Simulation summary

- near-interfacial V_O defect with one S atom added, a-SiO2 on a-InGaZnO4, model #2, within non-crystalline InGaZnO4, 0.5 Å from interface no. 1: r²SCAN (remark: one site in one model; shallow levels aren't counted; includes a wider rearrangement of the stack) stable charge with the Fermi level at the VBM of amorphous InGaZnO4 2 e, stable charge with the Fermi level at the CBM of amorphous InGaZnO4 0.00 e
- V_O + 2 H near the a-Al2O3/a-InGaZnO4 interface, within non-crystalline InGaZnO4, 2.4 Å from interface no. 1: HISS (remark: one site in one model; shallow levels aren't counted; the passivant doesn't stay bonded at the defect; a nearby site is lower; a lower state of another sort isn't counted; includes a wider rearrangement of the stack) stable charge with the Fermi level at the VBM of amorphous InGaZnO4 4 e, stable charge with the Fermi level at the CBM of amorphous InGaZnO4 2 e